[LAK on r2SCAN geometries] amorphous InGaZnO4 cooled from the melt at 270 K/ps, Ga atom (bonded to 5 O; 3.74 Å from the defect) at an O vacancy holding one H (charge -1; as H on metal; the missing O was bonded to 2 In and 2 Zn; nearest metals Zn at 1.9 Å, In at 2.0 Å, In at 2.5 Å, Zn at 2.8 Å and In at 3.5 Å) (remark: such values missed their lab check; a learned potential made the glass; metals trap two of the electrons, and in HSE06 such forms are almost never as stable as charge +1; includes a lasting rearrangement of the glass): quadrupole coupling C_Q of ⁷¹Ga = -24.1 MHz